Computed values

1. Al3P2As in P3m1, +0.75% uniaxial strain along [1-100]: WC elastic strain energy 0.430 meV/atom, uniaxial stress σ (positive in tension) 0.876 GPa
2. LiHg2BSe4 in I-4, -3% biaxial strain in the (001) plane: PET-MAD-S 1.6 (machine-learned potential) elastic strain energy 10.48 meV/atom, ⟨σ∥⟩ (tension positive) -2.499 GPa
3. CuAlCOCl4 in P-1, +1% [100] uniaxial strain: rVV10 elastic strain energy 0.126 meV/atom, uniaxial stress σ (positive in tension) 0.159 GPa
4. Ge2Si in P-3m1, +1.5% (0001) biaxial strain: PBEsol elastic strain energy 5.505 meV/atom, ⟨σ∥⟩ (tension positive) 2.631 GPa
5. ThSiSe in I4/mmm, +3% [110]/[001] shear strain: PET-MAD-S 1.6 (machine-learned potential) elastic strain energy 4.302 meV/atom, shear stress τ 1.962 GPa
6. YNi3Cu2 in P6/mmm, +0.75% (0001) biaxial strain: MACE-MPA-0 (machine-learned potential) elastic strain energy 1.198 meV/atom, ⟨σ∥⟩ (tension positive) 1.782 GPa
7. Ba2YAg5S6 in C2/m, +1% biaxial strain in the (010) plane: PBEsol elastic strain energy 1.532 meV/atom, ⟨σ∥⟩ (tension positive) 1.093 GPa
8. KGaSe2 in C2/c, biaxially strained by +2.4% in the (001) plane, cell otherwise fixed: PBEsol elastic strain energy 2.902 meV/atom, ⟨σ∥⟩ (tension positive) 0.615 GPa
9. CaCuTeF in P4/nmm, +1.5% (001) biaxial strain: PBEsol+SOC elastic strain energy 2.341 meV/atom, ⟨σ∥⟩ (tension positive) 1.344 GPa
10. dihafnium sulfide in P63/mmc, biaxially strained by +2.4% in the (10-10) plane, cell otherwise fixed: LDA elastic strain energy 22.91 meV/atom, ⟨σ∥⟩ (tension positive) 8.017 GPa
11. infinite-layer LaNiO2, biaxially strained by -3% in the (100) plane, cell otherwise fixed: HSE06 (remark: doubtful) elastic strain energy 28.70 meV/atom, ⟨σ∥⟩ (tension positive) -12.63 GPa
12. SrMgZn2Ge2 in P-3m1, -0.8% biaxial strain in the (0001) plane: PET-MAD-S 1.6 (machine-learned potential) elastic strain energy 1.136 meV/atom, ⟨σ∥⟩ (tension positive) -1.120 GPa